Calculated properties

Ta4SiSe8 (space group F-43m), (001) surface plane, slab thickness = 5.2 Å
functional: MVS
workfunction: 4.8 eV

Fr2Zn2Te3 (space group C2/m), (010) surface plane, slab thickness = 8.9 Å
functional: mBEEF
remark: doubtful: the cells may differ in a second way, such as a distortion that only some of them made, so their differences needn't come from the stated change
E_vac − E_CBM: 2.5 eV

Ca2LaN2 (space group R-3m)
functional: r2SCAN+SOC
E_f: -1.1 eV/atom

Sc4FeRh3 (space group I4/mmm), (100) surface plane, slab thickness = 4.5 Å
functional: PBEsol+DMFT
maximum long-time d-shell magnetic moment in the paramagnetic phase: 1.724 μB
maximum instantaneous local moment of a d shell: 2.211 μB
QP mass enhancement: 2.783

thorium monoselenide, (110) thin film, ~10 Å thick
functional: DFT-HSE06
workfunction: 2.3 eV

famatinite Cu3SbS4, N(S), N doping level: 6.25%
functional: GAM
electronic density of states near the Fermi level (within about 0.4 eV): 0.358 states/eV per atom

Al3Ga3N5P (space group P1)
functional: DFT-r2SCAN
conduction-band effective mass: 0.23 m0

Ge3Cl8 (space group P21/c)
functional: rVV10
E_f: -0.9 eV/atom

LaFeF6 (space group Fm-3m), (001) surface plane, slab thickness = 12.8 Å
functional: EV93
magnetic moment per atom: 0.5 μ_B/atom

Rh3Sn4, (100) thin film, ~12 Å thick, outermost Rh replaced by Co
functional: HISS
remark: doubtful
workfunction: 4.1 eV

ThNAt (space group P4/nmm)
functional: r2SCAN+rVV10
theoretical band gap Eg: 2.9 eV

K5H4F (space group Immm)
functional: MGGAC
theoretical band gap Eg: 4.5 eV

Cd5Zn5S8Se2 (space group Cm), neutral V(Se) (site 2 of 2), 40 atoms per supercell, pure elements as reference
functional: DFT-PBEsol
defect formation energy: 2.8 eV

α-sodium hexafluoroaluminate, neutral V(Na) (8-fold site), 40-atom simulation cell
functional: DFT-PBEsol
net magnetic moment of the simulation cell (spin only): 1 μB
maximum local spin moment: 0.092 μB

Nb2Mo3S7Se3 (space group Cm), sheet, 1 layer
functional: r2SCAN+D3(BJ)
remark: doubtful
ionization potential (IP): 6.1 eV

Sc3Ga (space group Pm-3m)
functional: DFT-r2SCAN
electronic density of states near the Fermi level (within about 0.4 eV): 1.343 states/eV per atom

Ti3TaMo8 (space group Immm), (001) surface plane, slab thickness = 4.8 Å
functional: PBEsol+DMFT
maximum long-time d-shell magnetic moment in the paramagnetic phase: 0.317 μB
maximum instantaneous local moment of a d shell: 1.893 μB
QP mass enhancement: 1.226

Ta2VFe (space group P4/mmm), Zn(Fe), 1 out of 8
functional: DFT-PBEsol
electronic density of states near the Fermi level (within about 0.4 eV): 0.852 states/eV per atom
spin polarization around the Fermi energy: 4.82 %
maximum local spin moment: 0.458 μB

NiCuAl2 (space group Cm), neutral V(Al) (next to 9 Al and 3 Ni), 36-atom simulation cell
functional: HSE03
electronic density of states near the Fermi level (within about 0.4 eV): 0.391 states/eV per atom

Cs4In2SeCl9 (space group I4/mmm), intermediate pair
functional: AM05
net magnetic moment of the simulation cell (spin only): 2 μB
maximum local spin moment: 0.471 μB

HfTi2Ga2 (space group P4/mbm), (100) surface plane, slab thickness = 3.6 Å
functional: DFT-HSE06
theoretical band gap Eg: 0.0 eV

Li3Ta2NbCo3Al3 (space group Imm2)
functional: DFT-r2SCAN
E_f: -0.3 eV/atom

Cu4Ga3FeS8 (space group C2)
functional: DFT-PBEsol
remark: doubtful: it relaxed to a cell whose proportions differ from the given one's by over 8%
magnetic moment per atom: 0.3 μ_B/atom

Ta2Fe3Co (space group P63/mmc), (10-10) surface plane, slab thickness = 12.2 Å
functional: DFT-r2SCAN
electronic density of states near the Fermi level (within about 0.2 eV): 0.950 states/eV per atom
spin polarization around the Fermi energy: 6.07 %
maximum local spin moment: 3.058 μB

Sn3Si4C3 (space group P1), B(C) (site 3 of 3), 1 out of 9
functional: DFT-HSE06
electronic density of states near the Fermi level (within about 0.4 eV): 0.090 states/eV per atom

TiZr2TaSe8 (space group C2/m), Br(Se) (site 1 of 4), 1 out of 16
functional: DFT-r2SCAN
electronic density of states near the Fermi level (within about 0.4 eV): 0.294 states/eV per atom

Ru4Ni3, (100) thin film, ~8 Å thick ({221} of the parent cubic lattice), outermost Ru replaced by Fe
functional: DFT-HSE06
theoretical band gap Eg: 0.0 eV

In3Ga2P5 (space group Imm2)
functional: r2SCAN+D3(BJ)-ATM
conduction-band effective mass: 0.10 m0

SnGe (space group P63/mmc)
functional: DFT (LDA)
cell volume per atom: 27 Å³/atom

Cs2Y2S3Te (space group P3m1), neutral Y vacancy (next to 6 S), 32-atom cell, from the pure elements
functional: DFT-r2SCAN
defect formation energy: 9.8 eV

Sn2GeSi3N8 (space group Cm), C substituting for N (site 1 of 6), 1 in 16
functional: TM
net magnetic moment of the simulation cell (spin only): 0.999 μB
maximum local spin moment: 0.255 μB

GeAl2O4 (space group Ama2), neutral Ge interstitial, 42-atom cell
functional: DFT-PBEsol
theoretical gap between the highest occupied and lowest unoccupied levels: 1.376 eV